First-principles data

monoclinic TaNb₄ (C2/m, #12) was studied in optB86b-vdW, where its DOS near EF (about ±0.2 eV) equals 1.499 states/eV per atom.
Within LAK, Nb3Au2 (I4/mmm) (-3% uniaxial strain along [001]) is found to have a DOS near EF (about ±0.2 eV) of 0.603 states/eV per atom.
tetragonal Ca₂MgAuN (P4/mmm, #123) (on the lattice of Ca2MgZnN) was studied in GGA-PBEsol, where its DOS near EF (about ±0.2 eV) equals 0.542 states/eV per atom, its polycrystalline shear modulus in the Voigt-Reuss-Hill approximation equals 34.49 GPa, its Young's modulus (Voigt–Reuss–Hill average) equals 86.69 GPa, its C11 equals 110.5 GPa, its C12 equals 23.07 GPa and its C13 equals 36.97 GPa.
Within HISS, trigonal ZrMoSi₂C₄ (P3m1, #156) is found to have a DOS near EF (about ±0.2 eV) of 0.134 states/eV per atom.